Computed values

We ran r²SCAN with HSE06 band edges on Ru on BeTe(110) (remark: this method failed a lab check: a barrier's change between two contacts on one III–V crystal; this method failed a lab check: a barrier's change between two nitrides or other such compounds on Si or Ge) and found that its electron barrier is 1.43 eV and its hole barrier is 0.979 eV.
We ran r²SCAN+rVV10 on I4/mmm In(101) on Pnma LaRhO3(110) (remark: this method failed a lab check: work of separation) and found that its work of separation is 2.30 J/m².